Computed values

formula, symmetry, method, result
Ti3CoN, Cmcm, DFT (r2SCAN), bare Drude plasma energy 2.47 eV; lowest of the three principal unscreened plasma energies 1.88 eV; first (lowest) plasmon energy 13.96 eV; solar absorptance of an opaque sample 44 %; visible light transmission (VLT) through a 10 nm film 23 %; spectral width of the hyperbolic regime 0.00 eV
Dy5Au2Sb, I4/mcm, DFT (r2SCAN), bare Drude plasma energy 2.30 eV; lowest of the three principal unscreened plasma energies 2.12 eV; first (lowest) plasmon energy 13.52 eV; plasmonic quality factor −ε1/ε2 at 633 nm 0.26; solar absorptance of an opaque sample 46 %; visible light transmission (VLT) through a 10 nm film 38 %